a free-standing (010) film of 6 cation layers cut from monoclinic (P21/c) HfO2, with 1 H2O taken up on each face per 26 Å² cell by HSE06 on r²SCAN+rVV10 geometries (remark: this method missed its lab check; sensitive to the arrangement of H; the k-mesh can miss a band edge) -> ionisation energy from the bulk band edge (face with the higher vacuum level) 7.85 eV, ionisation energy from the bulk band edge (face with the lower vacuum level) 7.54 eV
free-standing ZrO₂ slab (parent phase: monoclinic P21/c, orientation: (1̄11), cation layers: 5), 2x1 slab supercell without adsorbates by r²SCAN+rVV10 (remark: not checked against measurements; the k-mesh can miss a band edge) -> ionisation potential averaged over the two faces 6.85 eV, average electron affinity (EA) of the top and bottom surfaces 2.92 eV, theoretical Eg (counting any surface states) 3.92 eV
free-standing Hf₀.₅Zr₀.₅O₂ slab (parent phase: polar orthorhombic Pca21, orientation: (110), cation layers: 8), unpassivated surfaces, +1.5% equibiaxial strain, polar direction c, Hf and Zr ordered in alternate layers by r²SCAN+rVV10 (remark: the same calculation in HSE06 missed its lab check; the k-mesh can miss a band edge) -> bulk-referenced ionization potential (average of the two surfaces) 6.16 eV